DFT results

formula; symmetry; system; method; remark; Em (Cu_i, lowest-barrier path) [eV]
monoclinic MoGd2O6; -; ion: Cu, by: interstitial, directions: 1; r²SCAN+U (on a learned potential's structures, which DFT didn't relax again where its forces were small, with any size correction from that potential's own relaxations); -; 0.989
kotoite-type manganese orthoborate; -; -; r²SCAN+U (on a learned potential's structures, which DFT didn't relax again where its forces were small, with any size correction from that potential's own relaxations); -; 0.908
Co-åkermanite (CoCa2Si2O7); -; ion: Cu, by: interstitial, directions: 1; r²SCAN (on a learned potential's structures, which DFT didn't relax again where its forces were small, with any size correction from that potential's own relaxations); here with no correction for the supercell's size; 1.198
ScLi5O4; Pbca, orthorhombic; ion: Cu, by: interstitial, directions: 1; r²SCAN (on a learned potential's structures, which DFT didn't relax again where its forces were small, with any size correction from that potential's own relaxations); -; 0.779
ZnFeCrO4; Imma; -; r²SCAN+U (on a learned potential's structures, which DFT didn't relax again where its forces were small, with any size correction from that potential's own relaxations); -; 0.378
β-K2SO4-type dibarium silicate; -; -; r²SCAN (on a learned potential's structures, which DFT didn't relax again where its forces were small, with any size correction from that potential's own relaxations); -; 0.845
zircon-type hafnium(IV) silicate; -; -; r²SCAN (on a learned potential's structures, which DFT didn't relax again where its forces were small, with any size correction from that potential's own relaxations); -; 0.015
Ti3GeO8; P2/m; ion: Cu, by: interstitial, directions: 1; r²SCAN (on a learned potential's structures, which DFT didn't relax again where its forces were small, with any size correction from that potential's own relaxations); -; 0.134
MgAlBO4; Pnma; ion: Cu, by: interstitial, directions: 1; r²SCAN (on a learned potential's structures, which DFT didn't relax again where its forces were small, with any size correction from that potential's own relaxations); -; 0.56
BiY3O7; Cmcm, orthorhombic; -; r²SCAN (on a learned potential's structures, which DFT didn't relax again where its forces were small, with any size correction from that potential's own relaxations); -; 1.293